formula, symmetry, method, density [g/cm³], energy above competing phases [meV/atom], cohesive energy [eV/atom], states at Fermi level [per eV per atom]
Y2Cu2Pb, #127, r²SCAN, 7.88, 65, 4.19, 0.51